DFT results

We ran DD-r²SCAN + one-dimensional multiphonon theory with HSE06 coupling on the O_N–v_N center in β-Si3N4 (at N sites with 3 Si neighbors (average 1.73 Å) and 3 Si neighbors (average 1.74 Å), spin moment 1 μB in the -1 charge state and 0 μB in the -2 charge state) (remark: from an extrapolated curve; depends on where the coupling is taken; such values missed their lab check badly, and real capture can be far faster) and found that its direct multiphonon electron capture cross-section at 300 K, charge state -1 is 7.4e-22 cm².
When decomposition of surface-bound SiHOC(CH3)(CHC(CH3)(O)) to adsorbed acetylacetonate and adsorbed SiH on ruthenium (10-11) (acac: acetylacetonate) is calculated with harmonic transition-state theory on RPBE//rev-vdW-DF2, the decadic logarithm of the forward rate coefficient in s⁻¹ at 200 °C is 7.1, the decadic logarithm of the forward rate coefficient in s⁻¹ at 300 °C is 8.0 and the decadic logarithm of the forward rate coefficient in s⁻¹ at 400 °C is 8.7.
We ran r²SCAN on r²SCAN+rVV10 geometries on intact adsorbed BF3 on fluorinated monoclinic HfO2(001) surface with 7.6 bridging F atoms per nm² (areal coverage of 0.95 per square nanometer) (remark: one of several forms of this termination; the surface is metastable, as it has a lower form) and found that its ΔE_vac relative to the adsorbate-free surface is 0.46 eV.
When an O atom (bonded to 1 In, 2 Ga and 1 Zn at 1.83 to 2.33 Å) in a-InGaZnO (In:Ga:Zn = 1:3:2) (defect-free, melt-quenched sample 8) is calculated with r2SCAN meta-GGA (remark: such values missed their lab check; a learned potential made the glass), the nuclear quadrupole coupling constant C_Q of ¹⁷O is 2.10 MHz and the EFG asymmetry parameter η is 0.29.
When Pb on Mg's site in MgZnSe2 (P-4m2) (an ordered alloy) is calculated with r²SCAN+rVV10 with HSE06 band edges (remark: a further charge may be stable), the most positive stable charge is 2 e and the minimum stable charge state is 0.00 e.
When N on O's site next to N on O's site in MgO (Fm-3m) (charge +3, spin 1/2, about C2v symmetry, nucleus: N with 1 N at 1.19 Å and 4 Mg at 1.98 to 2.51 Å, part of the defect, 1.19 Å from the atom with the most spin) is calculated with r²SCAN on HSE06 geometries (remark: in a test radical the isotropic part was over 25% off the all-electron value), the ¹⁴N Fermi contact hyperfine constant is 15.1 MHz and the ¹⁴N anisotropic hyperfine constant b (A∥ = a + 2b) is 25.5 MHz.
When the reaction O-H* + (O)2GaEt* → (O)3Ga* + C2H6 (later ligand exchange; following O-H* + GaEt3 → O-GaEt2* + C2H6 and then O-H* + O-GaEt2* → (O)2GaEt* + C2H6; the grafted Ga is bonded to two O and one OH of the surface) on hydroxylated α-Al2O3(0001), with 15.3 bridging OH per nm² (1.37 nm² cell) is calculated with HSE06-D3(BJ)//r²SCAN+rVV10, the calculated thin-slab band gap including surface states before the reaction is 5.50 eV, the highest occupied level of the slab relative to the vacuum level before the reaction is -6.33 eV, the vacuum-aligned lowest empty level of the slab before the surface reaction is -0.83 eV, the calculated band gap of the thin slab at the transition state (surface states included) is 5.71 eV, the calculated final-state band gap E_g of the thin slab (with surface states, without any gas-phase product) is 5.86 eV and the E_HOMO (slab, vs. vacuum, after reaction, any gas product removed) is -6.59 eV.
When Mg-doped, O-deficient tetragonal Hf0.5Zr0.5O2 (P42/nmc) with Mg on 6.25% of cation sites and compensating vacancies on 3.12% of O sites (film constrained in plane to the (111) net of the polar phase, biaxially strained by 0%, own lowest-energy orientation, alloy modeled by one Hf15Zr15Mg2O62 SQS) is calculated with r²SCAN+rVV10 (remark: this method missed its lab check; the tetragonal cell is distorted, and is tetragonal only on average), the total energy relative to the ferroelectric orthorhombic (Pca2_1) film is 4.2 meV per formula unit.
We ran r2SCAN meta-GGA on the C_O–F_O center in alpha-quartz SiO2 (net spin moment: 0 μB for charge +1, 1 μB for charge 0) (remark: such energies were too low in their lab check) and found that its vertical emission energy for recombination of a conduction band electron with the defect in charge state +1 is 4.82 eV and its vertical photoionisation energy for hole release from charge state +1 is 1.78 eV.
When water attack on cluster-modeled Ta2O5 (TaO(OH)2-OTaO(OH)2) with Ta-O bond rupture in aqueous solution (microsolvated by 6 additional waters, hydrolysis in pure water) is calculated with LC-ωPBE-D3(BJ)/SMD//B3LYP-D4 (remark: this method missed its lab check; includes the metal's uptake of water; the metal may hold too few waters; forms with a further bridge, which can be much lower, were left out), the reactant-complex free energy at 25 °C, referenced to the free reactants is -119.5 kJ/mol, the Gibbs free energy of activation for Ta–O bond cleavage at 25 °C relative to the separated reactants is -53.5 kJ/mol and the relative free energy of the product complex (PC) at 25 °C, with the sum of the isolated reactants set to zero is -78.2 kJ/mol.
When Zn on Bi's site in rhombohedral Bi2Te3 (R-3m) is calculated with r²SCAN+rVV10, the zinc Bader net charge at a total defect charge of -1 is 0.56 e.
When a Ga atom (bonded to 4 O; 3.68 Å from the defect) at an O vacancy holding one H (charge +1; as H on metal; the missing O was bonded to 1 In, 1 Ga and 2 Zn; nearest metals In at 2.0 Å, Zn at 2.1 Å, Zn at 2.3 Å, Ga at 2.5 Å and In at 3.6 Å) in amorphous In-Ga-Zn oxide (In:Ga:Zn = 3:2:1) is calculated with r2SCAN meta-GGA (remark: not checked against measurements; a learned potential made the glass; includes a lasting rearrangement of the glass; without the cell's charged background, about 0.2 eV higher per unit of positive charge; with the core hole its sign may differ), the initial-state chemical shift of the Ga 1s binding energy from its mean in the defect-free film is 0.36 eV and the Ga 1s BE shift (initial state only, same atom, defective minus pristine) is -0.09 eV.